Within PBE, rutile TiO2 is found to have a theoretical direct band gap of 1.875 eV. Experimentally, it has a smallest direct gap of 3.2 eV (rutile).

Si3Ge3N8 (Pm, #6) was studied in HSE06@PBE, where its theoretical band gap E_g equals 4.54 eV.